Simulation summary

r2SCAN+rVV10 with HSE06 band edges predicts that Aea2 Si2CN4(100) on Pnma SrCaSn(100) has a valence band offset (film relative to the substrate) of -3.51 eV and a conduction band offset (film relative to the substrate) of 1.64 eV.
r2SCAN+rVV10 with HSE06 band edges predicts that RbLaO2 (0001) grown on magnesium stannide (111) has a valence band offset (film relative to the substrate) of -0.414 eV and a conduction band offset (film relative to the substrate) of 4.29 eV.
r2SCAN+rVV10 with HSE06 band edges predicts that R-3m KSmS2(10-14) on Fd-3m Si(100) (remark: 4f levels left out) has a valence band offset (film relative to the substrate) of -1.53 eV and a conduction band offset (film relative to the substrate) of 0.442 eV.
r2SCAN+rVV10 with HSE06 band edges gives lutetium pyrosilicate (010) grown on ZnPtF6 (12-32) a valence band offset (film relative to the substrate) of 2.15 eV and a conduction band offset (film relative to the substrate) of 4.61 eV.